With optB88-vdW, we obtain for a sheet of MoSTe in Imm2 (2 layers) an electron affinity χ of 4.13 eV.
With r2SCAN, we obtain for the (100) surface plane of LiSrBi in P4/nmm, #129 (9.6 Å slab) a valence band maximum below the vacuum level of 3.38 eV.
With PBEsol, we obtain for the (110) surface plane of Sc4AgZn5 in P4/mmm, #123 (9.3 Å slab) a DOS near E_F (about ±0.2 eV) of 0.884 states/eV per atom.
Calculations on the (110) surface of BaCa2Mg in P4mm (5.8 Å film) with HSE06 (remark: doubtful: it includes the strain energy of another functional's geometry) yield a surface formation energy of 0.41 J m⁻².
Calculations on copper at the zinc position in BeZnI4 in I222, #23 (1/8 substitution) with DD-RSH-CAM (remark: doubtful) yield a calculated largest energy gap near the Fermi level of 4.756 eV.
Calculations on zinc telluride in P6422, #181 with DD-r2SCANH yield a calculated largest energy gap near the Fermi level of 1.437 eV and a calculated occupied-unoccupied gap of 1.437 eV. As measured, ZnTe (F-43m) has a band gap of 2.3 eV (bulk).
Calculations on the (101) surface plane of Sc2Cu2Sn in P4/mbm, #127 (7.8 Å slab) with HSE12s yield a WF of 3.13 eV.
With PBEsol, we obtain for the (110) surface plane of ZrPd2In in Fm-3m, #225 (6.9 Å slab) (remark: doubtful: the k-mesh, or the interpolation on it, may be too coarse) a DOS near E_F (about ±0.2 eV) of 0.561 states/eV per atom.